C3HfTi5 [P31m] by GFN1-xTB (tight binding) → polycrystalline shear modulus in the Voigt-Reuss-Hill approximation 87.93 GPa, E_VRH 227.0 GPa, elastic stiffness constant C11 291.4 GPa, elastic stiffness constant C12 108.6 GPa, elastic stiffness constant C13 126.9 GPa, elastic stiffness constant C33 325.8 GPa
As2Ba3O8 [R-3m], keeping the Ba3Ta2O8 lattice by optB88-vdW → calculated minimum direct energy gap 4.218 eV
AgLiTe [Pnma] by GGA-PBEsol (remark: doubtful) → direction-averaged optical dielectric constant 11.57, direction-averaged n(0) 3.401
Ba3Sc4O9 [R-3] by rigid-ion Morse (force field) → minimum optical phonon frequency ω_min at the Γ point (imaginary modes negative) 58.44 1/cm
HfNbN2 [P-3m1], 2 + 2 superlattice by GGA-PBEsol → DOS within ~0.4 eV of E_F 0.277 states/eV per atom, polycrystalline shear modulus in the Voigt-Reuss-Hill approximation 172.5 GPa, E_VRH 435.8 GPa, Poisson's ratio ν_H in the Hill approximation 0.263, polycrystalline longitudinal sound velocity 6.864 km s⁻¹, S-wave velocity of the polycrystalline material 3.891 km s⁻¹
HgMn3Se2Te2 [P3m1] by r²SCAN (remark: not the ground state) → average volume per atom 29.7 Å^3/atom
Zr2Mo3Ir [R-3m], +1.5% shear strain between [11-20] and [1-100] by HISS → DOS within ~0.2 eV of E_F 0.576 states/eV per atom, strain energy 0.803 meV per atom, τ 0.972 GPa
TaMoW6 [P4/mmm] by r²SCAN → room-temperature resistivity 5.7 uOhm cm